First-principles data

PET-OMat-S (machine-learned potential) run on orthorhombic Mn₅Sn (space group Cmmm) (remark: without LO-TO splitting) finished: highest phonon wavenumber at q = 0 (without LO–TO splitting) = 265 1/cm
DFT (r2SCAN) run on trigonal AuPbAs (space group P3m1) (remark: without LO-TO splitting) finished: highest phonon wavenumber at q = 0 (without LO–TO splitting) = 160 1/cm
hybrid DFT (HSE06) run on orthorhombic WRu₂Cu (space group Pmmm) (remark: without LO-TO splitting) finished: highest phonon wavenumber at q = 0 (without LO–TO splitting) = 247 1/cm
SevenNet-0+D3(BJ) (machine-learned potential) run on monoclinic NaSbOCl₄ (space group C2/m) (remark: without LO-TO splitting) finished: highest phonon wavenumber at q = 0 (without LO–TO splitting) = 761 1/cm